Simulation summary

| compound | symmetry | case | theory | result |
|---|---|---|---|---|
| Mg4MnO5 | R-3m | -0.8% uniaxial strain along [0001] | PBE+U | magnetization M 0.5 μB/atom |
| gamma-germanium nitride | - | - | GLLB-SC | electron effective mass 0.18 m_e |